- ZrSnCl6 [P-31c]: r2SCAN + spin-orbit coupling valence spin splitting 0.00 meV, valence spin splitting coefficient α 0.00 eV Å, conduction spin splitting 0.00 meV, conduction spin splitting coefficient α 0.00 eV Å